Calculated properties

formula	space group	case	functional	remark	result
gaseous W(NtBu)(NMe2)2	-	name: (tert-butylimido)bis(dimethylamido)tungsten	ωB97M-V//ωB97X-D3(BJ)	-	change in the cation's energy on relaxing from the neutral's geometry -0.07 eV
amorphous oxide of In and Ga in the atomic ratio 1:2	-	O atom (bonded to 3 Ga; 3.52 Å from the defect) at interstitial H (charge +1; as a hydroxyl; nearest metals Ga at 2.5 Å, Ga at 2.6 Å, In at 2.7 Å, Ga at 2.7 Å and In at 2.9 Å)	DFT (r2SCAN)	not checked against measurements; a learned potential made the glass; includes a lasting rearrangement of the glass; without the cell's charged background, about 0.2 eV higher per unit of positive charge; with the core hole its sign may differ	initial-state O 1s binding-energy shift (relative to its element's mean in the defect-free film) 0.45 eV; initial-state O 1s binding-energy shift (relative to the same atom without the defect) 0.18 eV
reaction RhCp(CO)2* + H* → Rh(CO)2* + CpH* on Rh(111) precovered with 5.1 H per nm²	-	slab area 1.57 × 10⁻¹⁴ cm² per cell	harmonic transition-state theory on RPBE//rev-vdW-DF2	only an estimate, as no saddle converged; may be too fast, as any rise to the separated fragments isn't counted	log10 of the forward rate constant in s⁻¹ (200 °C, per site at unit coverages) -12.5; log10 of the forward rate constant in s⁻¹ (300 °C, per site at unit coverages) -8.1; log10 of the forward rate constant in s⁻¹ (400 °C, per site at unit coverages) -4.9
amorphous Ga2O3	-	O atom (bonded to 3 Ga; 3.71 Å from the defect) at interstitial H (charge +1; as a hydroxyl; nearest metals Ga at 2.4 Å, Ga at 2.5 Å, Ga at 2.6 Å, Ga at 2.6 Å and Ga at 2.7 Å)	HSE06 on r2SCAN geometries	such values missed their lab check; a learned potential made the glass	quadrupole coupling C_Q of ¹⁷O 5.90 MHz
otherwise hydrogen-covered silicon (110) face	-	band of the Si-Si stretch of SiH3 bonded to Si (mixed with the Ge-Si stretch of SiH2 bonded to Ge and Si; one mode per cell) at the reacting site after the step Si2H6(g) → Si2H5* + H* (at two bonded surface atoms (bare Ge and bare Ge)), computational cell 1.3 nm² in area	rev-vdW-DF2	the product may have lower forms	harmonic wavenumber 435 cm-1
amorphous In-Ga-Zn-O (In:Ga:Zn = 5:1:6)	-	Zn atom (bonded to 4 O; 3.55 Å from the defect) at interstitial H (charge -1; as a hydroxyl; nearest metals Zn at 2.4 Å, Zn at 2.5 Å, In at 2.6 Å, In at 2.6 Å and In at 3.1 Å)	LAK on r2SCAN geometries	such values missed their lab check; a learned potential made the glass; it may ionize in a larger cell; metals trap two of the electrons, and in HSE06 such forms are almost never as stable as charge +1; includes a lasting rearrangement of the glass	quadrupole coupling C_Q of ⁶⁷Zn -20.9 MHz
bare Cu(111) against SiOCH (modelled by methylated amorphous SiO₂ with 2.8 Si-CH₃ and 1.4 OH per nm²)	-	initial uptake of bis(ethylcyclopentadienyl)ruthenium after the inhibitor butylphosphonic acid (100 Pa; a full layer wherever it stays), p_precursor = 10 Pa	transition-state theory on r2SCAN+rVV10 (no better than guessing on published processes)	this method missed its lab check on sticking probabilities; first steps on ideal surfaces, not a film's selectivity; one patch of a glass that a learned potential made; the slab may have a lower form; this approach missed its lab check on selectivity; uptake on Cu(111) is rough	log10 of the uptake rate on Cu(111) over that on SiOCH (150 °C) -23.9; log10 of the uptake rate on Cu(111) over that on SiOCH (250 °C) -19.3; log10 of the uptake rate on Cu(111) over that on SiOCH (350 °C) -16.1
adsorbate-free Mo(110)	-	C atom (bonded to H and 2 N) of intact adsorbed 1,2,4-triazole, coverage 0.89 × 10¹⁴ cm⁻²	PBEsol ΔSCF on r2SCAN+rVV10 geometries	its lab check passed, but had no case like this	core-level C 1s binding energy (from the Fermi level, calibrated to one measured line) 285.84 eV
the gas-phase dissociative ionization e⁻ + Ta(O)H2 → Ta(O)H + H⁺ + 2 e⁻	-	-	PBE0-D3(BJ)//ωB97X-D3(BJ)	not checked against measurements; a ground state's spin is unsure	thermochemical threshold energy at 0 K 16.78 eV
Hf₀.₅Zr₀.₅O₂ (polar orthorhombic, No. 29) doped with V on 6.25% of cation sites and N on 3.12% of anion sites	-	σ = 0, single SQS configuration, Hf₁₅Zr₁₅V₂O₆₂N₂	DFT (r2SCAN)	not checked against measurements	Hill bulk modulus 186 GPa; Hill shear modulus 99 GPa
sublimation of 1/2 Ta₂Br₁₀(s) to TaBr₅(g)	-	molecular solid, space group: C2/m, formula units per primitive cell: 3	rev-vdW-DF2	this method missed its lab check on differences between like compounds; this functional's sublimation energies depend on the pseudopotentials	static sublimation energy (no vibrations) 105.4 kJ/mol; sublimation enthalpy at 298 K 100.5 kJ/mol
a-InGaZnO₄ at a low density of 5.24 g/cm³	-	O atom (bonded to 1 Ga and 2 Zn; 2.43 Å from the defect) at an O vacancy (charge +2; the missing O was bonded to 2 Ga and 1 Zn; nearest metals Ga at 1.8 Å, Ga at 2.0 Å, Zn at 2.3 Å, Zn at 3.0 Å and Zn at 3.7 Å)	HSE06 on r2SCAN geometries	such values missed their lab check; a learned potential made the glass; includes a lasting rearrangement of the glass	quadrupole coupling C_Q of ¹⁷O -5.28 MHz
(11-27)/(11-27) symmetric tilt interface with common [1-100] axis between two grains of hcp Re	-	-	DFT (r2SCAN)	not checked against measurements	work of cleaving the perfect crystal on the boundary's planes 7.09 J/m²
gas-phase dissociative ionization e⁻ + Se(OMe)2 → Se(OMe) + OCH3⁺ (rearranged) + 2 e⁻	-	-	PBE0-D3(BJ)//ωB97X-D3(BJ)	not checked against measurements	thermochemical threshold energy at 0 K 9.64 eV
GaP (gallium monophosphide)	-	O interstitial defect, charge state -2, free-carrier scattering neglected, defect concentration 1 × 10²⁰ cm⁻³	r2SCAN + T-matrix and Boltzmann transport	this method missed its lab check on dopants that give free carriers; the defect's scattering is probably a little low	lattice thermal conductivity at 200 K 56.6 W/(m K); lattice thermal conductivity at 400 K 31.3 W/(m K); lattice thermal conductivity at 600 K 22.5 W/(m K)
trimethylsiloxy-functionalized α-cristobalite SiO₂(101) (2.4 OSiMe3 and 2.4 OH per nm²) with adsorbed H₂S	-	not dissociated, surface concentration 0.61E14 cm-2	ωB97M-V//r2SCAN+rVV10	not checked against measurements; one of several forms of this termination	adsorption energy (negative if bound) -0.46 eV
F adatom on the Ir(111) surface with an initial Si areal density of 16.5 nm⁻²	-	slab area 1.03 × 10⁻¹⁴ cm² per cell	optB88-vdW//rev-vdW-DF2	the same calculation in rev-vdW-DF2 missed its lab check on clean surfaces; the layer has a lower arrangement that the search missed; the layer is metastable	adsorption energy (negative if bound) -5.59 eV; change in adsorption energy from the clean surface (positive if weaker) -1.97 eV
gaseous ScEt3	-	-	PBE0-D3(BJ)	-	dipole moment 0.80 D; HOMO energy -5.91 eV; theoretical HOMO-LUMO gap 5.25 eV; zero-point energy 492.4 kJ/mol; standard entropy at 298 K 465 J/(mol K); harmonic wavenumber of the strongest infrared band 555 cm-1
rutile-type TiO₂ with 4 In and 4 Ta substituted on the Ti sublattice per 8-formula-unit cell	-	stress-free P-421m cell, most stable ordering found, in the frame of the ideal rutile cell with a ≤ b	DFT-PBEsol	not checked against measurements	lattice constant a 4.788 Å; lattice constant b 4.788 Å; lattice constant c 3.214 Å; volume per formula unit 36.85 Å³
the Ti adatom on Si/Ti-terminated C49 TiSi2(001)	-	ideal cut	RPBE + transition-state theory with r2SCAN vibrations	the same calculation in r2SCAN missed its lab check on pure metals' adatoms; its lowest form is Ti on Si's site plus Si adatom; uses lower magnetic states in which it wasn't relaxed; this ideal face wouldn't be stable in equilibrium	log10 of the defect's own diffusion coefficient in cm²/s at 300 °C (along [100]) -12.7; log10 of the surface mass-transport diffusivity δD in cm³/s at 100 °C (along [100], stoichiometric crystal) -45.0; log10 of the surface mass-transport diffusivity δD in cm³/s at 300 °C (along [100], stoichiometric crystal) -32.4; log10 of the surface mass-transport diffusivity δD in cm³/s at 400 °C (along [100], stoichiometric crystal) -28.9
the gas-phase dissociative ionization e⁻ + ReO3(OMe) → ReO2(OMe)⁺ + O + 2 e⁻	-	-	CCSD(T)//ωB97X-D3(BJ)	not checked against measurements; some of this molecule's thresholds have a large triples correction	thermochemical threshold energy at 0 K 14.86 eV
adsorbate-free Ru(0001)	-	O atom (in CHO2; bonded to H and C) of reacted HCOOH (split into CHO2 (on Ru) and H (on Ru)), coverage 0.99 × 10¹⁴ cm⁻²	RPBE ΔSCF on r2SCAN+rVV10 geometries	not checked against measurements; other products may be lower	core-level O 1s binding-energy shift (relative to O bonded to H and C in gaseous HCOOH, after adding the adsorbate-free surface's work function) -2.60 eV
amorphous oxide of In and Zn in the atomic ratio 1:3	-	O atom (neighbours Zn at 1.94 Å (which has 4 O), Zn at 2.05 Å (4 O), Zn at 2.07 Å (4 O), In at 2.30 Å (5 O); 2.68 Å from the defect) at an O vacancy (charge +1; the missing O was bonded to 2 In and 2 Zn; nearest metals Zn at 1.8 Å, Zn at 2.3 Å, In at 2.4 Å, In at 2.6 Å and Zn at 2.8 Å)	LAK on r2SCAN geometries	a learned potential made the glass; it may ionize in a larger cell; this form is never the stable one in HSE06	net s spin on the atom (in its PAW sphere) 0.008 electrons; net p spin on the atom (in its PAW sphere) 0.034 electrons
zinc-blende SiGe	F-43m	B incorporated on the Ge sublattice complexed with a H interstitial defect, chemically ordered alloy, defect charge 0, point group C_3v	PBEsol at r2SCAN's lattice	-	bond length H-B (at the defect, 64-site cell, one k-point) 1.335 Å